rhombohedral B6P(0001) covered by trigonal MgBe2N2(0001) by r²SCAN+rVV10 → separation work 0.42 J/m^2, shortest distance across the interface 1.58 angstrom, dipole potential step across the interface -5.46 eV
Pd(111) on ZrSiO4(100) (zircon structure) by r²SCAN+rVV10 with HSE06 band edges → electron Schottky barrier 2.59 eV